DFT results

CdZn3Se2Te2 (space group Pm) (+2.4% biaxial strain in the (001) plane) was studied in r2SCAN, where its computed smallest direct gap equals 1.110 eV.